First-principles data

Crystal	Symmetry	Case	Method	Distance of V's acceptor level from the nearer band edge [eV]
post-perovskite magnesium metagermanate	Cmcm	vanadium on the Ge site	derived from HSE06, and from the study of a defect (r2SCAN, against HSE06's band edges)	1.40